DFT results

crystal  space group  system  functional  result  experiment
Ni8Cu3ZnGa2Ge5  Pm  -  DFT-r2SCAN  density 8.21 g/cm^3; E_compound − E_competing phases 40 meV/atom; cohesive energy (E_coh) 4.19 eV/atom; total density of states (TDOS) at EF 0.43 per eV per atom  -
Cr₂Cu₂Ba₅O₇Te₂  I4/mmm  -  DFT-r2SCAN  density 6.39 g/cm^3; E_compound − E_competing phases 126 meV/atom; cohesive energy (E_coh) 4.92 eV/atom  -
SnGa₄O₇  Pmn2₁  -  DFT-r2SCAN  density 4.84 g/cm^3; E_compound − E_competing phases 95 meV/atom; cohesive energy (E_coh) 4.75 eV/atom  -
Ni3CrO4(SO4)2  P-1  -  r2SCAN+rVV10  density 4.18 g/cm^3; E_compound − E_competing phases 1 meV/atom; cohesive energy (E_coh) 4.80 eV/atom  -
ScBiBa₂O₆  Fm3̄m  -  r2SCAN+rVV10  density 7.10 g/cm^3; E_compound − E_competing phases -111 meV/atom; cohesive energy (E_coh) 5.56 eV/atom  -
Bi₃InZr₅  P6₃/mcm  -  DFT-r2SCAN  density 9.56 g/cm^3; E_compound − E_competing phases -18 meV/atom; cohesive energy (E_coh) 4.67 eV/atom; total density of states (TDOS) at EF 0.41 per eV per atom  -
GaMoW₂Si₅  C2  -  DFT-r2SCAN  density 9.13 g/cm^3; E_compound − E_competing phases 42 meV/atom; cohesive energy (E_coh) 5.59 eV/atom; total density of states (TDOS) at EF 0.26 per eV per atom  -
Al₂NaKTe₂S₂  C2/c  -  r2SCAN+rVV10  density 3.12 g/cm^3; E_compound − E_competing phases 40 meV/atom; cohesive energy (E_coh) 3.73 eV/atom  -
ZrMgLu₂N₄  I4/mmm  -  DFT-r2SCAN  density 8.70 g/cm^3; E_compound − E_competing phases 23 meV/atom; cohesive energy (E_coh) 6.22 eV/atom  -
Sn₇Cd₂Te₁₀  P3̄m1  -  DFT-r2SCAN  density 6.13 g/cm^3; cohesive energy (E_coh) 2.80 eV/atom; total density of states (TDOS) at EF 0.285 per eV per atom  -
Nb₂Sr₄Rb₃Cs₃O₁₂  C2/m  -  r2SCAN+rVV10  density 5.37 g/cm^3; E_compound − E_competing phases 54 meV/atom; cohesive energy (E_coh) 5.08 eV/atom  -
Sc₄Te₄Se  C2/m  -  r2SCAN+rVV10  density 5.44 g/cm^3; E_compound − E_competing phases 34 meV/atom; cohesive energy (E_coh) 4.78 eV/atom; total density of states (TDOS) at EF 0.47 per eV per atom  -
PtPdLaBa  Pmmn  -  r2SCAN+rVV10  density 8.85 g/cm^3; cohesive energy (E_coh) 5.11 eV/atom; total density of states (TDOS) at EF 0.656 per eV per atom  -
Zr₂RbN₃  P6₃/mmc  no spin  DFT-r2SCAN  density 5.78 g/cm^3; cohesive energy (E_coh) 5.92 eV/atom  -
Sn₃Ag₃Ni₁₆As₇  R3m  -  DFT-r2SCAN  density 9.12 g/cm^3; E_compound − E_competing phases 140 meV/atom; cohesive energy (E_coh) 3.99 eV/atom; total density of states (TDOS) at EF 0.48 per eV per atom  -
Rb4Sc3O6  P-62m  -  r2SCAN+rVV10  density 3.28 g/cm^3; E_compound − E_competing phases 54 meV/atom; cohesive energy (E_coh) 5.27 eV/atom; total density of states (TDOS) at EF 0.11 per eV per atom  -
Ta₇B₂C₆  Immm  -  DFT-r2SCAN  density 14.18 g/cm^3; E_compound − E_competing phases 283 meV/atom; cohesive energy (E_coh) 8.01 eV/atom; total density of states (TDOS) at EF 0.28 per eV per atom  -
WTeSe  Pnnm  -  r2SCAN+rVV10  density 9.30 g/cm^3; E_compound − E_competing phases 29 meV/atom; cohesive energy (E_coh) 4.87 eV/atom  -
3R-InSe  -  -  DFT-r2SCAN  density 5.23 g/cm^3; E_compound − E_competing phases -61 meV/atom; cohesive energy (E_coh) 3.14 eV/atom  density 5.53 g/cm³ (rhombohedral)
PtHfB  Pmmm  -  DFT-r2SCAN  density 15.72 g/cm^3; cohesive energy (E_coh) 7.12 eV/atom; total density of states (TDOS) at EF 0.286 per eV per atom  -
BiY₃S₆  Ia3̄  -  DFT-r2SCAN  density 4.23 g/cm^3; E_compound − E_competing phases 13 meV/atom; cohesive energy (E_coh) 5.14 eV/atom  -
La₃SbN  R3̄m  -  DFT-r2SCAN  density 6.98 g/cm^3; E_compound − E_competing phases 37 meV/atom; cohesive energy (E_coh) 5.06 eV/atom; total density of states (TDOS) at EF 0.71 per eV per atom  -
WSiO₅  P4/n  -  r2SCAN+U+rVV10  density 5.97 g/cm^3; E_compound − E_competing phases 15 meV/atom  -
RhNaS₂  P3̄m1  -  DFT-r2SCAN  density 4.44 g/cm^3; E_compound − E_competing phases -72 meV/atom; cohesive energy (E_coh) 4.05 eV/atom  -
ScNaTe₂  R3̄m  -  r2SCAN+rVV10  density 4.72 g/cm^3; cohesive energy (E_coh) 4.00 eV/atom  -
V₄CsC₄  Cmmm  -  DFT-r2SCAN  density 4.54 g/cm^3; E_compound − E_competing phases 290 meV/atom; cohesive energy (E_coh) 5.78 eV/atom; total density of states (TDOS) at EF 0.58 per eV per atom  -
ZnTi₂Sb₃  P4̄m2  -  DFT-r2SCAN  density 7.21 g/cm^3; cohesive energy (E_coh) 3.45 eV/atom; total density of states (TDOS) at EF 0.555 per eV per atom  -
TaRu₂Ge  I4/mmm  -  DFT-r2SCAN  density 12.91 g/cm^3; E_compound − E_competing phases 33 meV/atom; cohesive energy (E_coh) 6.51 eV/atom; total density of states (TDOS) at EF 0.34 per eV per atom  -
Sc3TiO6  Ia-3  -  r2SCAN+U  density 3.96 g/cm^3; E_compound − E_competing phases -10 meV/atom  -
Rh2HfGe  I4/mmm  -  DFT-r2SCAN  density 12.39 g/cm^3; cohesive energy (E_coh) 6.12 eV/atom; total density of states (TDOS) at EF 0.209 per eV per atom  -
HgRbF₃  Pnma  -  r2SCAN+rVV10  density 6.35 g/cm^3; E_compound − E_competing phases -16 meV/atom; cohesive energy (E_coh) 3.05 eV/atom  -
ZnV7O17  P-1  -  DFT-r2SCAN  density 3.25 g/cm^3; E_compound − E_competing phases 22 meV/atom; cohesive energy (E_coh) 5.77 eV/atom  -